[PBEsol on r2SCAN+rVV10 geometries] Ruddlesden–Popper (RP) compound Ba4Hf3O10, (001) film, 0% epitaxial strain, I4/mmm phase, ideal RP cell axes, a ≤ b (remark: not checked against measurements): average Born effective charge of Ba along the a axis = 2.67 e, average Born dynamical charge of Ba along b = 2.67 e, mean Ba Born charge Z* parallel to the c axis = 2.87 e, average Born effective charge of Hf along the a axis = 5.79 e, average Born dynamical charge of Hf along b = 5.79 e, mean Hf Born charge Z* parallel to the c axis = 5.52 e